Computed values

HSE06 run on PbAg2SiSTe3 in Cm finished: calculated direct gap Eg,dir = 1.809 eV
r²SCANh run on Ca2PF in Pmmn, under biaxial strain of +2% in the (001) plane finished: calculated direct gap Eg,dir = 2.130 eV, E(ε) − E(0) = 5.745 meV/atom, mean in-plane normal stress in the tension-positive convention = 2.101 GPa